Calculated properties

rev-vdW-DF2 predicts that the reaction SiH2Cl2* → SiH2Cl* + Cl* on Ni/Si-terminated NiSi(111) precovered with 6.9 Cl per nm² (1.16 nm² cell) (remark: this method missed its lab check on clean surfaces' barriers; the layer rearranges into a higher form than its reference, and a lower one may exist) has an activation energy of the reverse reaction from the separately adsorbed products of 1.17 eV.

harmonic transition-state theory on r2SCAN+rVV10//rev-vdW-DF2 gives the reaction Si2Cl6* → 2 SiCl3* on Si-terminated CoSi2(111) precovered with 2.7 (EtCp) per nm² (1.49 nm² cell) (remark: the same calculation in rev-vdW-DF2 missed its lab check on clean surfaces' barriers; only an estimate, as no saddle converged; may be too fast, as any rise to the separated fragments isn't counted) a log10(k_1/s⁻¹), forward step, T = 200 °C of -19.6, a log10(k_1/s⁻¹), forward step, T = 300 °C of -13.7, a log10(k_1/s⁻¹), forward step, T = 400 °C of -9.5 and a base-10 logarithm of the reaction probability per incident gas molecule at 300 °C, if not blocked by the layer of -27.1.

CCSD(T)//ωB97X-D3(BJ) predicts that the gas-phase dissociation SnCl2(OMe2) → SnCl2 + Me2O (remark: not checked against measurements) has a ΔE_diss(0 K) of 0.78 eV.

rev-vdW-DF2 predicts that the reaction HCHO* → HCO* + H* on Mo(110) precovered with 6.2 I per nm² (1.12 nm² cell) (remark: this method missed its lab check on clean surfaces' barriers) has an activation barrier relative to the adsorbed reactant of 0.37 eV, an activation energy of the reverse reaction from the separately adsorbed products of 0.95 eV and a change in transition-state energy from the clean surface, with both energies relative to the gas of 0.93 eV.

HSE06-D3(BJ)//r2SCAN+rVV10 gives the reaction PH3(g) + Cl* → PH2* + HCl(g) (exchange with a surface group; the two bonds swap partners) at a surface Si atom that is rebonded to a step on Cl-covered Si(001)-2×1 with rebonded SB steps (4.73 nm² cell) (remark: not checked against measurements; a higher saddle may lie on the way; the saddle covers only a later part of the step; the saddle covers only part of the step) a reverse activation energy from the adsorbed products of 0.13 eV.

HISS predicts that a Sb dopant on a Hf site (SbHf) in zircon-type HfSiO4 (net magnetization 0 μB (q = -3), 1 μB (q = -4)) (remark: one charge is never the lowest (negative U)) has a ΔQ (-3/-4) of 3.90 amu^½ Å and a largest atomic displacement between the -3 and -4 charge states of 0.29 Å.

DFT-HSE06 gives a Mg–P defect pair (MgSi–PSi) in α-quartz SiO2 (P3221, #154) (net magnetization 1 μB (q = -2), 0 μB (q = -3)) (remark: one charge is never the lowest (negative U); the pair isn't bound at some charges; an unsure charge correction; one vibration describes it poorly; such barriers missed their lab check, and real ones can be far lower) a classical electron capture barrier at charge -2 from the configuration coordinate diagram of 0.56 eV, a Marcus electron-capture barrier, q = -2 of 0.24 eV and a Marcus barrier for hole capture in charge state -3 of 1.22 eV.

DFT-r2SCAN gives a Ga atom (bonded to 4 O; to 5 O without the defect; 3.25 Å from the defect) at an O vacancy holding one H (charge +1; as H on metal; the missing O was bonded to 2 In, 1 Ga and 1 Zn; nearest metals In at 2.0 Å, Zn at 2.1 Å, In at 2.4 Å, Ga at 3.0 Å and Ga at 3.3 Å) in amorphous In-Ga-Zn oxide (In:Ga:Zn = 1:3:2) (remark: not checked against measurements; a learned potential made the glass; without the cell's charged background, about 0.2 eV higher per unit of positive charge; with the core hole its sign may differ) an initial-state chemical shift of the Ga 1s binding energy from its mean in the defect-free film of 0.24 eV and an initial-state contribution to the Ga 1s binding energy shift, referenced to the same atom with no defect present of 0.31 eV.

HSE06+rVV10 on r2SCAN+rVV10 geometries predicts that one Re atom on suspended single-layer 1H-WSe2 with a pair of neighbouring V_Se in the upper face (remark: not checked against measurements; assumes that the spin changes freely; leaving the opening costs more) has an activation energy for passing through the sheet from above, starting from the landing site of 1.64 eV and a permeation barrier through the sheet from the lower side, relative to the adsorption site where the atom lands of 1.15 eV.

B3LYP-D4/C-PCM gives the third transition state in the aqueous cleavage of the Si-N bond of Si(OSiH3)3-NHSiH3 (a cluster model of silicon oxynitride) by HF2⁻ with NH4⁺ (3 further explicit waters, etchant at 1 mol/L, its parts already together, associative path; at this point: Si-N breaks) a Si–N distance to the leaving group of 2.528 Å and an unsigned wavenumber of the imaginary mode of 152 1/cm.

DFT-r2SCAN gives an In atom (bonded to 6 O; 3.79 Å from the defect) at interstitial H (charge -1; as a hydroxyl; nearest metals In at 2.6 Å, Zn at 2.7 Å, In at 2.7 Å, Zn at 2.9 Å and Zn at 2.9 Å) in amorphous indium zinc oxide with an atomic In:Zn ratio of 1:3 (remark: not checked against measurements; a learned potential made the glass; it may ionize in a larger cell; metals trap two of the electrons, and in HSE06 such forms are almost never as stable as charge +1; includes a lasting rearrangement of the glass; without the cell's charged background, about 0.2 eV higher per unit of positive charge; with the core hole its sign may differ) an initial-state chemical shift of the In 1s binding energy from its mean in the defect-free film of -0.08 eV and an initial-state contribution to the In 1s binding energy shift, referenced to the same atom with no defect present of -0.05 eV.

r2SCAN+rVV10 gives the ligand transfer F* + SiCl2(CH3)2 → Cl* + SiFCl(CH3)2, which hands Cl to a top Li atom (originally bonded to 5 F) on (100) facet of LiF (A = 1.18 nm² per surface cell) (remark: not checked against measurements; the product has a lower form) a ΔE (separated reactants → separated products) of 1.51 eV and an energy of the desorbed gaseous product relative to its adsorbed state of 1.12 eV.

PBEsol ΔSCF on HSE06 geometries predicts that a Ga atom (bonded to 3 O at 1.79 to 1.83 Å and 1 F at 1.93 Å; bonded to the added F; 0.6 Å into the amorphous InGaZnO4 from the interface) at an O vacancy with added 2 F (charge 0; 2.4 Å into the amorphous Al2O3 from the interface) in a stack of amorphous Al2O3/amorphous InGaZnO4 heterostructure (remark: atoms' shifts narrowly missed their lab check; one small model of the interface) has a ΔBE (Ga 2p, same atom, with defect minus without) of 0.42 eV, a Ga 2p chemical shift due to initial-state effects, relative to the same atom in the defect-free system of 0.34 eV and a final-state (screening) contribution to the Ga 2p binding energy shift relative to the same atom in the defect-free structure of 0.08 eV.

r2SCAN+rVV10 on rev-vdW-DF2 geometries gives an ordered monolayer of the amine C8H19N (R-NH2 → RNH2*, R = octyl) on bare WC(0001), ending in W (coverage 3.9 molecules nm⁻², 2 per surface cell) (remark: this kind of calculation missed its lab check; such changes were mostly too negative) a ΔWF upon coating of -2.67 eV.

PBE0-D3(BJ)//ωB97X-D3(BJ) predicts that the gas-phase dissociative electron attachment e⁻ + ScPhCl2 → ScPhCl⁻ (rearranged) + Cl (remark: not checked against measurements) has a thermodynamic threshold energy at 0 K of 4.17 eV.

DFT-r2SCAN predicts that Ga on Al's site next to interstitial N in wurtzite AlN (P63mc) (charge +3, atom: Al with 5 N at 1.84 to 2.30 Å and 3 Al at 2.59 to 2.60 Å, 2.3 Å from the defect) has a ground-state q_Bader(Al) of 2.41 e and a Bader charge difference Δq of Al (defective minus pristine crystal) of 0.00 e.

harmonic transition-state theory on rev-vdW-DF2 predicts that dissociation of adsorbed CH2N into CH2* and N* on Al-terminated Ni2Al3(10-11) (remark: this method missed its lab check on barriers; a structure isn't fully relaxed) has a log10(k_1/s⁻¹), forward step, T = 200 °C of 2.9, a log10(k_1/s⁻¹), forward step, T = 300 °C of 4.8, a log10(k_1/s⁻¹), forward step, T = 400 °C of 6.2 and a log10(k_rev/s⁻¹) at 300 °C, per site at unit coverages of -6.3.

RPBE gives Cd1 S1 (F-43m, #216) (under [111] uniaxial tensile stress) (remark: the same calculation in r2SCAN missed its lab check) an ideal tensile strength (ITS, first local maximum in true stress) of 6.66 GPa.

PBEsol on HSE06 geometries gives a vanadium dopant on a Sn site in rutile SnO2 (P42/mnm, #136) (charge 0, spin 1/2, about D2h symmetry, nucleus: Sn with 6 O at 2.06 to 2.08 Å, 3.7 Å from the atom with the most spin, mean of 4 alike) (remark: the isotropic part lacks core polarization) an isotropic ¹¹⁹Sn hyperfine coupling constant A_iso of -6.99 MHz and an axial component b of the tin-119 hyperfine tensor (A∥ = A_iso + 2b) of -3.21 MHz.

HSE06 on r2SCAN+rVV10 geometries gives a bilayer of HfSSe (Se-Hf-S from the bottom) on HfSSe (S-Hf-Se from the bottom) in AbC AcB stacking (site letters run upward through the stack, cations lowercase and anions uppercase) (remark: not checked against measurements) a calculated VBM–CBM gap of 1.5 eV.

LAK on r2SCAN geometries predicts that an O atom (neighbours In at 2.05 Å (which has 5 O), In at 2.09 Å (6 O), In at 2.19 Å (6 O); 2.94 Å from the defect) at an O vacancy (charge 0; the missing O was bonded to 1 In, 2 Ga and 1 Zn; nearest metals Ga at 1.6 Å, Ga at 1.6 Å, In at 2.2 Å, Zn at 2.4 Å and In at 3.7 Å) in amorphous In-Ga-Zn-O (In:Ga:Zn = 2:1:1) (remark: such values missed their lab check; a learned potential made the glass) has a C_Q(¹⁷O) of 3.33 MHz and an electric-field-gradient (EFG) asymmetry η of 0.78.

DFT-r2SCAN predicts that vacancy-mediated migration of vanadium in Al1 C1 Ti2 (P63/mmc, #194) (from substitutional V on the Al sublattice plus an Al vacancy, the most stable pair having V on an Ti site) has a vanadium Bader net charge in the minimum-energy state of 0.96 e, a μ(V) in the lowest-energy state of 0.15 μB, a relaxation volume in the lowest-energy state of -3.6 Å³ and a shortest V–C interatomic distance in the most stable configuration of 2.04 Å.

B3LYP-D4/C-PCM predicts that the breaking of the Si–O bond of Si(CH3)2–O by the HF2⁻ ion in aqueous solution, in the Si(CH3)2O(SiH2O) ring representing a low-k organosilicate (plus 3 explicit H2O, etchant conc. 1 M, proceeding associatively) (remark: this method missed its lab check) has an increase in Gibbs energy at 25 °C across the pair of points setting the barrier in ωB97M-V of 35.4 kJ/mol.

r2SCAN + T-matrix and Boltzmann transport gives an interstitial Cu atom (Cu_i) in Al1 Sb1 (charge +1, defect conc. 1E20 cm-3, w/o free-carrier scattering) (remark: this method missed its lab check on dopants that give free carriers; the defect's scattering is probably a little low) an average inverse relaxation time for phonon-defect scattering at 0.5 THz of 0.030 ns⁻¹, an average inverse relaxation time for phonon-defect scattering at 1 THz of 0.81 ns⁻¹, an average inverse relaxation time for phonon-defect scattering at 1.5 THz of 28 ns⁻¹, an average inverse relaxation time for phonon-defect scattering at 2 THz of 31 ns⁻¹ and an average inverse relaxation time for phonon-defect scattering at 3 THz of 45 ns⁻¹.